Simulation summary

formula & case & theory & remark & result \\
\hline
XeF$_{2}$ on the bare titanium (0001) surface & coverage 0.84 per nm², reacted: split into Xe (unbound) and 2 × F (on Ti), 2 Xe-F bonds opened & r²SCAN+rVV10 & the slab's magnetism is unchecked; the slab's magnetism is probably much exaggerated & ΔΦ -0.17 eV; size of the Hirshfeld-partitioned spin moment on the adsorbed species 0.17 Bohr magnetons \\
AlH(iPr-amd) adsorbed on Al-terminated θ-CuAl2(001) & iPr-amd: N,N'-diisopropylacetamidinate & rev-vdW-DF2 & - & work function shift on adsorption at 1 adsorbate per 1.83 nm² -0.37 eV; largest harmonic frequency of the adsorbed species 3044 cm-1 \\
C6H5NH2 adsorbed on bare Al(111) & non-dissociative adsorption, θ = 0.91 nm⁻² & r²SCAN+rVV10 & - & ΔΦ -0.87 eV \\
ring-C6 adsorbed on Al-terminated Al3Ta(110) & ring-C6: a ring of bare carbon atoms & rev-vdW-DF2 & - & work function shift on adsorption at 1 adsorbate per 1.4 nm² -0.03 eV; largest harmonic frequency of the adsorbed species 1292 cm-1 \\